First-principles data

When the vacancy-Sc pair (VO–ScCe) in ceria (ceric oxide) (charge +1) is calculated with r²SCAN (remark: such values missed their lab check, which had only other elements), the initial-state Ce 3d core-level shift (CLS) in binding energy vs. pristine bulk, mean over 3 atoms 3.1 Å from the defect centre is -0.03 eV, the initial-state Ce 3d BE shift vs. pristine bulk (one atom, 4.7 Å from defect center) is 0.04 eV, the initial-state Ce 3d BE shift vs. pristine bulk (one atom, 4.8 Å from defect center) is 0.05 eV, the initial-state Ce 3d core-level shift (CLS) in binding energy vs. pristine bulk, mean over 3 atoms 4.9 Å from the defect centre is 0.19 eV, the initial-state Ce 3d BE shift vs. pristine bulk (one atom, 5.6 Å from defect center) is 0.16 eV and the initial-state Ce 3d BE shift vs. pristine bulk (one atom, 5.7 Å from defect center) is 0.18 eV.